DFT results

gas-phase reaction Ru(allyl)2(CO)2 + H2 → Ru(allyl)H(CO)2 + propene by transition-state theory on PBE0-D3(BJ) (remark: not checked against measurements; oxidative addition wasn't searched) → decadic logarithm of the rate per molecule (s⁻¹) at T = 200 °C with 100 Pa of the co-reactant -7.1, decadic logarithm of the rate per molecule (s⁻¹) at T = 300 °C with 100 Pa of the co-reactant -5.1, decadic logarithm of the rate per molecule (s⁻¹) at T = 400 °C with 100 Pa of the co-reactant -3.7
reaction cymene* + O* → cyclo[C(CH(CH3)2)CHCHC(CH2)CHCH]* + OH* on Ru(0001), cymene: p-cymene by r²SCAN+rVV10//rev-vdW-DF2 (remark: not checked against measurements) → reaction energy with each species adsorbed separately 0.18 eV
MgZn2-type Cd2Ca, crystal structure from r2SCAN by HSE06 → v_F (Fermi-surface average) 7.85 ×10⁵ m/s
Li and Si co-doped wurtzite AlN (8.33% and 16.7% of cation sites, respectively), 0 GPa, Al36Si8Li4N48 quasirandom supercell, single configuration, one polar domain by LDA (remark: not checked against measurements) → C11 371 GPa, C12 130 GPa, C13 103 GPa, C33 356 GPa, C44 110 GPa
SiO2/Si(110) structure after nitridation, O atom (bonded to 2 Si at 1.61 to 1.64 Å with an angle of 161°; 3.1 Å from the defect's centre; 0.7 Å into the amorphous SiO2 from the interface) at a Si dangling bond (backed by three Si, a centre of the Pb family) (charge 0; spin moment 1 μB; 0.8 Å into the Si from the interface) in a stack by PBEsol ΔSCF on HSE06 geometries (remark: atoms' shifts narrowly missed their lab check; one small model of the interface) → O 1s binding-energy shift excluding final-state screening, vs. the same atom with no defect 0.00 eV, final-state contribution to the O 1s core-level shift relative to the same atom without the defect -0.02 eV
cubic Sc2O3 (Ia-3), Cl on O's site by r²SCAN with HSE06 band edges (remark: such peaks were too low in GaN; this method missed its lab check on levels) → luminescence band maximum for radiative capture of a hole by the defect with charge 0 3.78 eV
rutile phase of TiO2, pseudomorphic (001) layer on IrO2, SG P42/mnm, ideal rutile axes a ≤ b by r²SCAN+rVV10 (remark: this method missed its lab check; r2SCAN+rVV10 missed a lab check of how strain shifts anatase's soft mode; undoped rutile TiO2 comes out much too soft) → polar soft-mode frequency ω_SM along a 146 cm-1, frequency of the b-polarised soft phonon 146 cm-1, soft-mode frequency along the c axis 141 cm-1, soft-mode dielectric strength normalised to the sum over all polar phonons (E ∥ a) 0.96, soft-mode dielectric strength normalised to the sum over all polar phonons (E ∥ b) 0.96, soft-mode share of the c-axis lattice permittivity 1
amorphous SiO2 surface bearing 4.1 OH groups per nm², reaction O-H* + Ti(NMe2)4 → O-Ti(NMe2)3* + HNMe2 (Ti(NMe2)4 = tetrakis(dimethylamido)titanium) at a full inhibitor layer of acetic acid (bound by AcOH + OH* → C2H3O2* + H2O; 3.4 per nm²), less one molecule per cell,, 1.45 nm² supercell, gas pressure 10 Pa by transition-state theory on ωB97M-V//r²SCAN+rVV10 (remark: not checked against measurements; from a constrained structure, not a true saddle; one patch of a glass that a learned potential made; the separated products may be too high; the slab has a lower form; with estimated vibrations) → log10(r_net / s⁻¹) per site at 150 °C, competing reactions neglected 1.6, log10(r_net / s⁻¹) per site at 250 °C, competing reactions neglected 0.3, log10(r_net / s⁻¹) per site at 350 °C, competing reactions neglected -0.6
cubic zinc-blende Ga0.75Sc0.25N with 4.17% of the cations substituted by Lu, σ = 0, single SQS configuration, Ga34Sc12Lu2N48 by r²SCAN (remark: the same calculation in HSE06 missed its lab check) → computed bandgap energy (counting any defect levels) 2.7 eV
non-crystalline Ga-Zn oxide of metal composition Ga:Zn = 2:1, O atom (bonded to 2 Ga and 1 Zn; 2.76 Å from the defect) (the higher in coupling of 2 such) at an O vacancy (charge 0; the missing O was bonded to 2 Ga and 2 Zn; nearest metals Ga at 1.4 Å, Ga at 1.6 Å, Zn at 2.1 Å, Zn at 2.6 Å and Ga at 3.4 Å) by HSE06 on r²SCAN geometries (remark: such values missed their lab check; a learned potential made the glass) → nuclear quadrupole coupling constant C_Q of ¹⁷O 6.47 MHz
ring-C6 adsorbed on Rh(211), ring-C6: a ring of bare carbon atoms by r²SCAN+rVV10//rev-vdW-DF2 (remark: the same calculation in rev-vdW-DF2 missed its lab check; the slab's lower magnetic state isn't used) → formation energy (reference species: CH4(g), H2(g)) 11.15 eV
gaseous TaO2Br, name: bromodioxotantalum by B2GP-PLYP-D3(BJ)//ωB97X-D3(BJ) (remark: not checked against measurements) → vertical ionization energy 10.99 eV, first adiabatic ionization energy 10.54 eV, vertical electron affinity 2.52 eV, adiabatic electron affinity (AEA) 2.68 eV, VDE (anion) 2.85 eV